At the harmonic transition-state theory on RPBE//rev-vdW-DF2 level, the elementary step SiH2I2* → SiH2I* + I* on the Si termination of NiSi2(111) at 8.7 nm⁻² Cl precoverage (1.15 nm² cell) (remark: the surface itself rearranges; the layer rearranges into a higher form than its reference, and a lower one may exist; an adsorbed state may be short-lived; the barrier may be too high, as the path starts above the reactants' lowest state) shows a common logarithm of the rate constant of the back reaction in s⁻¹ per site, at 300 °C and unit coverages of 3.9. According to harmonic transition-state theory on r2SCAN+rVV10//rev-vdW-DF2, the reaction Zr(CH3CH(CH2)CH3)CpCl2* → Zr(CH3C(CH2)CH3)CpCl2* + H* on Al-terminated D023-ZrAl3(110) (remark: the same calculation in rev-vdW-DF2 missed its lab check on barriers; a bond is so stretched that an adsorbate may be little more than its pieces; the barrier may be too low, as DFT didn't follow the whole path) has a common logarithm of the rate constant of the back reaction in s⁻¹ per site, at 300 °C and unit coverages of 10.1. At the harmonic transition-state theory on optB88-vdW//rev-vdW-DF2 level, SiH3CH3(ads) → SiH2CH3(ads) + H(ads) over Cl-precovered (7.2 per nm²) Ru/Si-terminated RuSi(110) of the CsCl type (0.97 nm² cell) (remark: the same calculation in rev-vdW-DF2 missed its lab check on clean surfaces' barriers; the surface itself rearranges; the layer rearranges into a higher form than its reference, and a lower one may exist) shows a common logarithm of the rate constant of the back reaction in s⁻¹ per site, at 300 °C and unit coverages of 10.2 and a log10 γ (reaction probability per gas-phase collision with the surface, no blocking by the layer, 300 °C) of -0.6. According to harmonic transition-state theory on RPBE//rev-vdW-DF2, CH3CH2OH* → CH3CHOH* + H* on Ru(0001) at a DMBD precoverage of 1.3 nm⁻² (1.59 nm² cell, dmbd: 2,3-dimethylbutadiene) has a common logarithm of the rate constant of the back reaction in s⁻¹ per site, at 300 °C and unit coverages of 7.5. At the harmonic transition-state theory on optB88-vdW//rev-vdW-DF2 level, the reaction SiH3CH3* → CH3* + SiH3* on Si-terminated PtSi(011) (axes b < a < c) precovered with 15.8 Si per nm² (1.58 nm² cell) (remark: the same calculation in rev-vdW-DF2 missed its lab check on clean surfaces' barriers; the surface itself rearranges; the layer rearranges into a lower form than its reference; the search may have missed a lower arrangement of the layer) shows a common logarithm of the rate constant of the back reaction in s⁻¹ per site, at 300 °C and unit coverages of -16.8. According to harmonic transition-state theory on r2SCAN+rVV10//rev-vdW-DF2, the reaction Rh(EtCp)(cod)* → Rh(cod)* + (EtCp)* on Rh(100) (cod: 1,5-cyclooctadiene) (remark: the same calculation in rev-vdW-DF2 missed its lab check on barriers; only an estimate, as no saddle converged) has a common logarithm of the rate constant of the back reaction in s⁻¹ per site, at 300 °C and unit coverages of -14.0 and a log10 of the reaction probability per incident gas molecule at 300 °C of 0.0. According to harmonic transition-state theory on optB88-vdW//rev-vdW-DF2, the reaction HCN* → CH* + N* on Si-terminated tetragonal WSi2(112) precovered with 14.5 Si per nm² (1.24 nm² cell) (remark: the same calculation in rev-vdW-DF2 missed its lab check on clean surfaces' barriers; the surface itself rearranges; the search may have missed a lower arrangement of the layer) has a common logarithm of the rate constant of the back reaction in s⁻¹ per site, at 300 °C and unit coverages of -4.0 and a log10 of the reaction probability per incident gas molecule at 300 °C of 0.0. According to harmonic transition-state theory on RPBE//rev-vdW-DF2, SiI2OH(ads) → SiI2(ads) + OH(ads) on hexagonal MoSi2(10-11) (Si termination) (remark: the surface itself rearranges) has a common logarithm of the rate constant of the back reaction in s⁻¹ per site, at 300 °C and unit coverages of 10.1. According to harmonic transition-state theory on r2SCAN+rVV10//rev-vdW-DF2, the reaction NH3* + O* → NH2* + OH* on Al-terminated NiAl(100) (remark: the same calculation in rev-vdW-DF2 missed its lab check on barriers) has a common logarithm of the rate constant of the back reaction in s⁻¹ per site, at 300 °C and unit coverages of 8.2. At the harmonic transition-state theory on r2SCAN+rVV10//rev-vdW-DF2 level, the elementary step Mo(NH3)I3* → Mo(NH2)I3* + H* on β-Mo2N(001) (Mo/N termination) (remark: the same calculation in rev-vdW-DF2 missed its lab check on barriers; the program warned about an electronic state; close to its periodic image, so may depend on the cell's size; may include the slab's own magnetism; only an estimate, as no saddle converged) shows a common logarithm of the rate constant of the back reaction in s⁻¹ per site, at 300 °C and unit coverages of -2.1. At the harmonic transition-state theory on rev-vdW-DF2 level, AlH(CH3)2I* → Al(CH3)2I* + H*, Al/Cu-terminated θ-CuAl2(101) (remark: this method missed its lab check on barriers; an adsorbate has partly split; the barrier may be far too high, as the path may not begin at the reactant's lowest pose; the path may not begin at the reactant's pose; no saddle was found on the path) shows a common logarithm of the rate constant of the back reaction in s⁻¹ per site, at 300 °C and unit coverages of 10.6. At the harmonic transition-state theory on optB88-vdW//rev-vdW-DF2 level, the reaction Si2H6* → 2 SiH3* on Mo(321) precovered with 7.2 Cl per nm² (1.11 nm² cell) (remark: the same calculation in rev-vdW-DF2 missed its lab check on clean surfaces' barriers; the layer rearranges into a higher form than its reference, and a lower one may exist; only an estimate, as no saddle converged) shows a common logarithm of the rate constant of the back reaction in s⁻¹ per site, at 300 °C and unit coverages of -12.4 and a log10 γ (reaction probability per gas-phase collision with the surface, no blocking by the layer, 300 °C) of -2.0. According to harmonic transition-state theory on optB88-vdW//rev-vdW-DF2, the reaction Al(dmap)(CH3)2* → Al(CH3)2* + dmap* on Ni(111) (dmap: 1-dimethylamino-2-propoxide) (remark: the same calculation in rev-vdW-DF2 missed its lab check on barriers; only an estimate, as no saddle converged; further bonds break past the saddle) has a common logarithm of the rate constant of the back reaction in s⁻¹ per site, at 300 °C and unit coverages of 2.2 and a log10 of the reaction probability per incident gas molecule at 300 °C of -4.6. At the harmonic transition-state theory on r2SCAN+rVV10//rev-vdW-DF2 level, the surface reaction SiH3Cl* → SiH2Cl* + H* over NiSi(111) (Ni/Si termination) at an iPr-amd coverage of 1.3 per nm² (1.54 nm² cell, iPr-amd: N,N'-diisopropylacetamidinate) (remark: the same calculation in rev-vdW-DF2 missed its lab check on clean surfaces' barriers; getting through the layer probably has a higher barrier; no saddle, as the path falls straight to the products) shows a common logarithm of the rate constant of the back reaction in s⁻¹ per site, at 300 °C and unit coverages of 2.1 and a log10 γ (reaction probability per gas-phase collision with the surface, no blocking by the layer, 300 °C) of -0.1. At the harmonic transition-state theory on RPBE//rev-vdW-DF2 level, the reaction Al(C2H5)(Cp)* → Al(C2H5)* + (Cp)* on Al/Ru-terminated RuAl(110) shows a common logarithm of the rate constant of the back reaction in s⁻¹ per site, at 300 °C and unit coverages of 7.5. At the harmonic transition-state theory on RPBE//rev-vdW-DF2 level, the reaction Ir(EtCp)(chd)* → Ir(cyclo[CH2CHCHCHCHCH])(EtCp)* + H* on Ir(111) (chd: 1,3-cyclohexadiene) (remark: an adsorbate's ring lies on the surface, and has nearly left its metal) shows a common logarithm of the rate constant of the back reaction in s⁻¹ per site, at 300 °C and unit coverages of -0.3. At the harmonic transition-state theory on optB88-vdW//rev-vdW-DF2 level, the surface reaction SiH4* → SiH3* + H* over CoSi(100) (Co/Si termination) at an iPr-amd coverage of 1.3 per nm² (1.56 nm² cell, iPr-amd: N,N'-diisopropylacetamidinate) (remark: the same calculation in rev-vdW-DF2 missed its lab check on clean surfaces' barriers; the saddle has no imaginary mode on a rigid slab; the saddle is mainly another motion than the bond's breaking) shows a common logarithm of the rate constant of the back reaction in s⁻¹ per site, at 300 °C and unit coverages of 9.2 and a log10 γ (reaction probability per gas-phase collision with the surface, no blocking by the layer, 300 °C) of 0.0. According to harmonic transition-state theory on optB88-vdW//rev-vdW-DF2, the reaction SiCl2I2* → SiClI2* + Cl* on Si/Ti-terminated Ti5Si3(0001) (remark: the same calculation in rev-vdW-DF2 missed its lab check on barriers; the program warned about an electronic state; it probably has a faster way to split; only an estimate, as no saddle converged; a reactant or product has no intact minimum) has a common logarithm of the rate constant of the back reaction in s⁻¹ per site, at 300 °C and unit coverages of -6.8. According to harmonic transition-state theory on r2SCAN+rVV10//rev-vdW-DF2, the surface reaction Si2H6* + Cl* ⟶ SiH3SiH2* + HCl* over Si-terminated Mo3Si(110) with 8.9 nm⁻² of preadsorbed Cl (1.35 nm² cell) (remark: the same calculation in rev-vdW-DF2 missed its lab check on clean surfaces' barriers; the layer rearranges into a higher form than its reference, and a lower one may exist; the barrier may be too high, as the path starts above the reactants' lowest state; the surface itself rearranges) has a common logarithm of the rate constant of the back reaction in s⁻¹ per site, at 300 °C and unit coverages of -0.4. At the harmonic transition-state theory on RPBE//rev-vdW-DF2 level, the elementary step Ni(CO)3* + * → Ni(CO)2* + CO* on Al-terminated Ni2Al3(10-11) shows a common logarithm of the rate constant of the back reaction in s⁻¹ per site, at 300 °C and unit coverages of 4.7. At the harmonic transition-state theory on RPBE//rev-vdW-DF2 level, the reaction SiI3CH3* → SiI2CH3* + I* on Si-terminated Mo5Si3(110) (remark: DFT didn't follow the whole path) shows a common logarithm of the rate constant of the back reaction in s⁻¹ per site, at 300 °C and unit coverages of -0.9 and a log10 of the reaction probability per incident gas molecule at 300 °C of -10.7. According to harmonic transition-state theory on r2SCAN+rVV10//rev-vdW-DF2, the reaction SiBr2* → SiBr* + Br* on Si-terminated NbSi2(10-12) precovered with 15.6 Si per nm² (1.53 nm² cell) (remark: the same calculation in rev-vdW-DF2 missed its lab check on clean surfaces' barriers; the surface itself rearranges; the layer rearranges into a lower form than its reference; an adsorbed state may be short-lived; the layer has a lower arrangement that the search missed; the layer is metastable) has a common logarithm of the rate constant of the back reaction in s⁻¹ per site, at 300 °C and unit coverages of 4.9. According to harmonic transition-state theory on rev-vdW-DF2, Zn(C2H5)(acac)(a) → Zn(C2H5)(a) + acac(a) on cobalt(0001) (acac: acetylacetonate) (remark: this method missed its lab check on barriers; the path may not begin at the reactant's pose; no saddle, as the path falls straight to the products) has a common logarithm of the rate constant of the back reaction in s⁻¹ per site, at 300 °C and unit coverages of 8.8 and a log10 of the reaction probability per incident gas molecule at 300 °C of 0.0. According to harmonic transition-state theory on r2SCAN+rVV10//rev-vdW-DF2, the dissociation of AlH(CH3)2* into AlH(CH3)* and CH3* on the Al/Sc-terminated Al3Sc(111) surface precovered with 10.3 Sc atoms per nm² (1.16 nm² cell) (remark: the same calculation in rev-vdW-DF2 missed its lab check on clean surfaces' barriers; may include the slab's own magnetism; an adsorbed state may be short-lived; the program warned about an electronic state; further bonds break past the saddle) has a common logarithm of the rate constant of the back reaction in s⁻¹ per site, at 300 °C and unit coverages of 9.0.